We ran vdW-DF3-opt1 on an Au atom occupying a Hf lattice site in orthorhombic HfWSi (#62) (1 in every 8 substituted) (remark: doubtful: it includes the strain energy of another functional's geometry) and found that its substitution energy is 2.88 eV.
When a Sn atom occupying a Ga lattice site in cubic HfFeCoGa (#216) (1 in every 8 substituted) is calculated with r2SCAN+rVV10+SOC (remark: doubtful: it includes the strain energy of another functional's geometry), the substitution energy is 0.82 eV.
When a Ni atom occupying a P lattice site (site 3 of 4) in beta-ZnP<sub>2</sub> (1 in every 16 substituted) is calculated with MACE-MPA-0 (machine-learned potential), the substitution energy is 1.68 eV.
When a W atom occupying a Si lattice site in hexagonal Bi<sub>2</sub>Si<sub>3</sub>O<sub>9</sub> (#176) (1 in every 6 substituted) is calculated with DFT (LDA) (remark: doubtful: it includes the strain energy of another functional's geometry), the substitution energy is 5.03 eV.
We ran optB86b-vdW on a S atom occupying an O lattice site in inverse perovskite Ba<sub>3</sub>SiO (1 in every 8 substituted) (remark: doubtful: it includes the strain energy of another functional's geometry) and found that its substitution energy is 2.02 eV.
When a Mn atom occupying a Fe lattice site in monoclinic FeCo<sub>2</sub>AlC (#10) (1 in every 6 substituted) is calculated with r2SCAN+rVV10 (remark: doubtful: it includes the strain energy of another functional's geometry), the substitution energy is -0.28 eV.
We ran rVV10 on Al substituting for Ge (next to 1 Ge and 3 P) in Ge3AsP2 (C2/m) (1 in 18) and found that its substitution energy is -0.50 eV.
When a Sb atom occupying a Te lattice site (site 3 of 3) in monoclinic ordered PbSe<sub>0.5</sub>Te<sub>0.5</sub> (#6) (1 in every 6 substituted) is calculated with DFT-PBEsol, the substitution energy is 1.13 eV.
When an Al atom occupying a Si lattice site in tetragonal Rh<sub>3</sub>Si (#140) (1 in every 8 substituted) is calculated with DFT-PBEsol, the substitution energy is 0.49 eV.
We ran DFT-r2SCAN on a Si atom occupying a Ge lattice site in triclinic Hf<sub>3</sub>Ge (#1) (1 in every 8 substituted) and found that its substitution energy is -0.10 eV.
When Te substituting for Sb (next to 3 Al and 1 Ga) in Ga3Al5As6Sb2 (Cm) (1 in 6) is calculated with DFT-r2SCAN (remark: doubtful), the substitution energy is 0.26 eV.
When Pb substituting for Sn (site 3 of 3) in Sn3Ge2Si7 (P3m1) (1 in 9) is calculated with r2SCAN+rVV10, the substitution energy is 0.71 eV.
We ran DFT-PBEsol on a Ta atom occupying a Sc lattice site in tetragonal Sc<sub>2</sub>CrPt<sub>9</sub> (#123) (1 in every 4 substituted) and found that its substitution energy is 1.00 eV.
When an In atom occupying an Al lattice site (9-fold site) in tetragonal RuAl<sub>3</sub> (#136) (1 in every 24 substituted) is calculated with DFT-HSE06 (remark: doubtful: it includes the strain energy of another functional's geometry), the substitution energy is 0.81 eV.
We ran DFT-r2SCAN on an Al atom occupying an In lattice site (site 1 of 3) in hexagonal Ag<sub>2</sub>In (#187) (1 in every 16 substituted) and found that its substitution energy is 0.05 eV.
When a Sn atom occupying an As lattice site in monoclinic RuAsP (#10) (1 in every 8 substituted) is calculated with DFT-r2SCAN, the substitution energy is 1.83 eV.